Computed values

r2SCAN gives Ti2Ni2In (space group P4/mbm) a nearest neighbours (Ni–Ni) of 2.47 Å, a nearest neighbours (Ti–Ni) of 2.54 Å and a nearest neighbours (Ni–In) of 2.74 Å.
r2SCAN+rVV10 gives monoclinic MnNa3Np2Te6 (space group No. 12) a nearest neighbours (Mn–Te) of 2.97 Å, a nearest neighbours (Np–Te) of 3.10 Å and a nearest neighbours (Na–Te) of 3.18 Å.
r2SCAN predicts that Ba6PtZn (space group P-31c) has a nearest neighbours (Ba–Pt) of 3.15 Å and a nearest neighbours (Ba–Zn) of 3.39 Å.
r2SCAN+rVV10 gives monoclinic MnSe6Tl2Zr2 (space group No. 12) a nearest neighbours (Zr–Se) of 2.69 Å, a nearest neighbours (Mn–Se) of 2.71 Å and a nearest neighbours (Tl–Se) of 3.22 Å.
r2SCAN predicts that trigonal AlO9Sr3Ti2 (space group No. 164) has a nearest neighbours (Al–O) of 1.91 Å, a nearest neighbours (Ti–O) of 1.93 Å and a nearest neighbours (Sr–O) of 2.73 Å.
r2SCAN gives tetragonal Al3GePt4Sr2 (space group No. 115) a nearest neighbours (Pt–Al) of 2.52 Å, a nearest neighbours (Pt–Ge) of 2.55 Å and a nearest neighbours (Sr–Pt) of 3.32 Å.
r2SCAN+rVV10 predicts that tetragonal Na2PaS4Sr (space group No. 119) has a nearest neighbours (Pa–S) of 2.67 Å, a nearest neighbours (Na–S) of 2.85 Å and a nearest neighbours (Sr–S) of 2.87 Å.
r2SCAN+rVV10 predicts that monoclinic C12H6Br2Cu2FeN8 (space group No. 15) has a nearest neighbours (C–H) of 1.08 Å, a nearest neighbours (C–N) of 1.17 Å, a nearest neighbours (Cu–C) of 1.88 Å, a nearest neighbours (C–Br) of 1.88 Å and a nearest neighbours (Fe–N) of 1.90 Å.
r2SCAN+rVV10 predicts that triclinic Br6S8Ta3 (space group No. 2) has a nearest neighbours (S–S) of 2.08 Å, a nearest neighbours (Ta–S) of 2.43 Å and a nearest neighbours (Ta–Br) of 2.48 Å.
r2SCAN+rVV10 predicts that monoclinic C14H16O2 (space group No. 4) has a nearest neighbours (C–H) of 1.08 Å, a nearest neighbours (C–O) of 1.22 Å and a nearest neighbours (C–C) of 1.39 Å.
r2SCAN+rVV10 gives monoclinic C7H9AuCl2N (space group No. 12) a nearest neighbours (H–C) of 1.08 Å, a nearest neighbours (N–C) of 1.35 Å, a nearest neighbours (N–Au) of 2.06 Å and a nearest neighbours (Au–Cl) of 2.30 Å.
r2SCAN+rVV10 gives triclinic C19H18N2 (space group No. 2) a nearest neighbours (C–H) of 1.08 Å, a nearest neighbours (C–N) of 1.28 Å and a nearest neighbours (C–C) of 1.37 Å.